First-principles data

According to DFT (r2SCAN), a Ga atom (bonded to 5 O; to 6 O without the defect; 3.93 Å from the defect) at an O vacancy (charge 0; the missing O was bonded to 1 Ga and 2 Zn; nearest metals Ga at 1.5 Å, Zn at 1.6 Å, Zn at 2.5 Å, Ga at 3.2 Å and Ga at 3.5 Å) in Ga-Zn-O in the amorphous phase (Ga:Zn at. ratio 5:1) (remark: such values missed their lab check; a learned potential made the glass) has a quadrupole coupling C_Q of ⁷¹Ga of -21.0 MHz and a field-gradient asymmetry η of 0.35. At the r2SCAN with semicore states level, a Ga atom (bonded to 5 O at 1.90 to 1.98 Å) in amorphous indium gallium zinc oxide with an atomic ratio of In:Ga:Zn = 1:4:1 (melt-quench model no. 3, without defects) (remark: such values missed their lab check; a learned potential made the glass) shows a quadrupole coupling C_Q of ⁷¹Ga of 16.8 MHz. According to r2SCAN with semicore states, a Ga atom (bonded to 4 O at 1.86 to 1.90 Å) in Ga-Zn-O in the amorphous phase (Ga:Zn at. ratio 1:1) (melt-quench model no. 8, without defects) (remark: such values missed their lab check; a learned potential made the glass) has a quadrupole coupling C_Q of ⁷¹Ga of 14.9 MHz. According to DFT (r2SCAN), a Ga atom (with a share of the trapped electrons; neighbours O at 1.89, 1.94 and 1.99 Å; nearest metal Ga at 2.44 Å; 3.18 Å from the defect) at interstitial H (charge -1; as a hydroxyl; nearest metals Ga at 2.4 Å, Zn at 2.5 Å, Zn at 2.7 Å, Ga at 3.2 Å and Ga at 3.2 Å) in Ga-Zn-O in the amorphous phase (Ga:Zn at. ratio 2:1) (remark: such values missed their lab check; a learned potential made the glass; metals trap two of the electrons) has a quadrupole coupling C_Q of ⁷¹Ga of -26.5 MHz and a field-gradient asymmetry η of 0.85. At the HSE06 on r2SCAN geometries level, a Ga atom (bonded to 4 O; 3.79 Å from the defect) at an O vacancy (charge +2; the missing O was bonded to 1 In and 2 Ga; nearest metals Ga at 1.8 Å, In at 2.1 Å, Ga at 2.6 Å, Ga at 3.2 Å and In at 3.3 Å) in In-Ga-O in the amorphous phase (In:Ga at. ratio 1:2) (remark: such values missed their lab check; a learned potential made the glass; includes a lasting rearrangement of the glass) shows a quadrupole coupling C_Q of ⁷¹Ga of 10.3 MHz. At the DFT (r2SCAN) level, a Ga atom (bonded to 4 O; 3.99 Å from the defect) at an O vacancy holding one H (charge +1; as H on metal; the missing O was bonded to 3 Ga; nearest metals Ga at 1.9 Å, Ga at 2.2 Å, Ga at 2.2 Å, Ga at 3.2 Å and Ga at 3.4 Å) in amorphous Ga2O3 (remark: such values missed their lab check; a learned potential made the glass) shows a quadrupole coupling C_Q of ⁷¹Ga of 13.1 MHz and a field-gradient asymmetry η of 0.85. At the LAK on r2SCAN geometries level, a Ga atom (bonded to 4 O; 3.50 Å from the defect) at interstitial H (charge -1; as H on metal; nearest metals Ga at 1.6 Å, Ga at 2.9 Å, In at 3.4 Å, In at 3.4 Å and Ga at 3.5 Å) in In-Ga-O in the amorphous phase (In:Ga at. ratio 1:5) (remark: such values missed their lab check; a learned potential made the glass; usually not the lowest form at this charge) shows a quadrupole coupling C_Q of ⁷¹Ga of 12.3 MHz. At the HSE06 on r2SCAN geometries level, a Ga atom (bonded to 4 O; 3.82 Å from the defect) at an O vacancy (charge 0; the missing O was bonded to 2 In and 2 Ga; nearest metals In at 1.9 Å, Ga at 1.9 Å, Ga at 2.4 Å, In at 2.4 Å and In at 3.6 Å) in amorphous indium gallium zinc oxide with an atomic ratio of In:Ga:Zn = 2:3:1 (remark: such values missed their lab check; a learned potential made the glass) shows a quadrupole coupling C_Q of ⁷¹Ga of -12.7 MHz. According to DFT (r2SCAN), a Ga atom (bonded to 4 O; 3.36 Å from the defect) at an O vacancy holding one H (charge -1; as H on metal; the missing O was bonded to 2 In and 1 Ga; nearest metals Ga at 1.7 Å, In at 1.8 Å, In at 2.2 Å, Ga at 3.1 Å and Ga at 3.4 Å) in amorphous indium gallium zinc oxide with an atomic ratio of In:Ga:Zn = 3:2:1 (remark: such values missed their lab check; a learned potential made the glass; it may ionize in a larger cell; metals trap two of the electrons, and in HSE06 such forms are almost never as stable as charge +1) has a quadrupole coupling C_Q of ⁷¹Ga of 20.5 MHz and a field-gradient asymmetry η of 0.83. According to HSE06 on r2SCAN geometries, a Ga atom (neighbours O at 1.82, 1.88 and 1.88 Å; H at 1.59 Å; nearest metal Zn at 2.82 Å; 1.59 Å from the defect) at interstitial H (charge -1; as H on metal; nearest metals Ga at 1.6 Å, Zn at 1.7 Å, Zn at 2.8 Å, Ga at 3.1 Å and Zn at 3.4 Å) in amorphous Ga-Zn oxide (Ga:Zn = 1:2) (remark: such values missed their lab check; a learned potential made the glass; usually not the lowest form at this charge; includes a lasting rearrangement of the glass) has a quadrupole coupling C_Q of ⁷¹Ga of 9.8 MHz and a field-gradient asymmetry η of 0.39.